According to SevenNet-l3i5 (machine-learned potential), Co4CuNi3 in Pmmm, #47 (under 6 GPa) has an average volume per atom of 11 Å³/atom.
At the rev-vdW-DF2 level, AlBN2 in P-6m2, #187 shows an average volume per atom of 12 Å³/atom.
At the PET-OMat-S+D3(BJ) (machine-learned potential) level, Pb2Zn3P2O2 in I4/mmm (-1.2% uniaxial strain along [100]) shows an average volume per atom of 16 Å³/atom.
According to PET-OMAD-S+D3(BJ) (machine-learned potential), YSc3InN5 in Cm has an average volume per atom of 12 Å³/atom.